r²SCAN+U predicts that BiCrF6 (R-3) has a calculated energy band gap of 3.40 eV.
r²SCAN+rVV10 with independent particles and HSE06's gap, at long wavelengths predicts that YHfO2N (R3m) (gap: HSE06, wavelength: 589, thickness: 500) has an independent-particle refractive index in the long-wavelength limit of 2.16 and a static birefringence Δn (IPA) of 0.116.
r²SCAN+rVV10 predicts that LiCaYN2 (P3m1) has a density ρ of 3.88 g/cm3, an energy above the lowest-energy combination of other phases of 73 meV per atom and a cohesive energy of 4.78 eV/atom.
HSE gives Th2(CN2)N2 (Cmce) a calculated energy band gap of 3.55 eV.